First-principles data

Cu9Hf2Sc (C2/m); r2SCAN; density of states within about 0.4 eV of the Fermi level 0.748 states/eV per atom
Ni5Nb3Sb5 (C2), Mo at the Nb position (site 1 of 2), substituted fraction x = 1/6; GAM; substitution energy 1.3 eV
double perovskite CoCa2TeO6, (010)-oriented surface, t_film = 5.6 Å; HSE06; electron affinity 4.6 eV
Sn2Sc6O, (0001)-oriented film, film thickness ~10 Å, plane indexed on the ordered lattice, Ga replacing the outermost Sc atoms; PBEsol; density of states within about 0.2 eV of the Fermi level 0.662 states/eV per atom
In3S4 (P-1), Se at the S position (5-fold site), substituted fraction x = 1/20; r2SCAN; density of states within about 0.4 eV of the Fermi level 0.184 states/eV per atom
Ir3Ti5 (P4/mmm), Mg at the Ti position (site 3 of 3), substituted fraction x = 1/20; OFR2; density of states within about 0.4 eV of the Fermi level 0.764 states/eV per atom
Ba2Pt3AuGa4 (P-4m2), neutral Pt vacancy (4-fold site), 30-atom cell; HSE06; density of states within about 0.4 eV of the Fermi level 0.508 states/eV per atom
ScHfIrRh (F-43m), neutral Ir-on-Hf antisite, 32-atom cell; PBEsol; density of states within about 0.4 eV of the Fermi level 0.585 states/eV per atom
Al4Cu5 (I4/mmm), (110)-oriented surface, t_film = 22.2 Å; HSE06; calculated band gap 0.0 eV
AuAgCs6O2 (P-6m2); LDA (remark: doubtful: it includes the strain energy of another functional's geometry); formation energy -0.8 eV per atom
ordered Mg0.5Cd0.5Te (Cm); sX-LDA; hole mass (harmonic mean over directions) 0.323 m_e
SnTiHf2S8 (C2/m), 2D sheet, layer number N = 1; optB88-vdW; cleavage energy 0.4 J/m²